triclinic PtCa6I10 (P-1) by r²SCAN+rVV10 → net magnetization 0.00 Bohr magnetons per atom